Computed values

- tin disulfide (space group No. 136): PBE calculated electronic band gap 0.00 eV; vs lab value: SnS2 (berndtite, P-3m1): band gap = 2.1 eV
- CTiO4 (space group No. 216): r2SCAN calculated electronic band gap 3.91 eV